Computed values

Crystal  Symmetry  Functional  Phonon cut-off frequency ν_max [cm^-1]  Arithmetic mean of the phonon frequencies [cm^-1]  First-moment Debye temperature [K]  Largest phonon band gap [cm^-1]  ZPE [meV/atom]  Specific heat c_v at 298 K [J/(g K)]
ordered GeTe0.5Se0.5  R3m  r²SCAN+rVV10  219  119  228  20  22.2  0.274